| Crystal | Space group | Theory | Remark | Result |
|---|---|---|---|---|
| Ti₂Zn₂BaO₇ | #44 | r²SCAN | signs depend on the cell's orientation | piezoelectric stress coefficient (e15) 0.96 C/m²; piezoelectric stress coefficient (e24) 0.72 C/m²; piezoelectric stress coefficient (e31) -0.19 C/m²; piezoelectric stress coefficient (e32) 0.09 C/m²; piezoelectric stress coefficient (e33) 1.53 C/m² |
| FeTa2S6 | Cm | r2SCAN + spin-orbit coupling | The undoped crystal's own electrons and holes change the coefficient by 10 μV/K or more up to 10¹⁸ per cm³ at 900 K, and the second set's often at heavier doping and lower temperature too. Those values hang on the gap, and on giving electrons and holes the same relaxation time. r2SCAN usually makes a gap too narrow. HSE06 gives these bands a gap of 1.79 eV | undoped carriers of each sign (600 K) 4.1e+15 per cm³; undoped carriers of each sign (900 K) 4.7e+17 per cm³ |